Calculated properties

BeAl2SiO6 (P42/nmc), temperature: 300 | Boltzmann equation in r2SCAN | mean lattice thermal conductivity at 300 K by the Boltzmann equation in r2SCAN 38.59 W/(m K) | lattice thermal conductivity in r2SCAN at 300 K in the worst direction 25.2 W/(m K) | ratio of the best direction's lattice thermal conductivity to the worst's at 300 K by the Boltzmann equation in r2SCAN 1.79 | mean width of the phonons, as a share of their frequency, at 300 K by the Boltzmann equation in r2SCAN 0.47 % | share of the lattice thermal conductivity that is tunnelling between modes at 300 K by the Boltzmann equation in r2SCAN 2.68 %
sulvanite-type TaCu3Te4, temperature: 300 | Boltzmann equation in r2SCAN+rVV10 | mean lattice thermal conductivity at 300 K by the Boltzmann equation in r2SCAN 5.07 W/(m K) | lattice thermal conductivity in its worst direction at 300 K by the Boltzmann equation in r2SCAN 5.07 W/(m K) | ratio of the best direction's lattice thermal conductivity to the worst's at 300 K by the Boltzmann equation in r2SCAN 1.00 | mean width of the phonons, as a share of their frequency, at 300 K by the Boltzmann equation in r2SCAN 1.05 % | share of the lattice thermal conductivity that is tunnelling between modes at 300 K by the Boltzmann equation in r2SCAN 1.06 %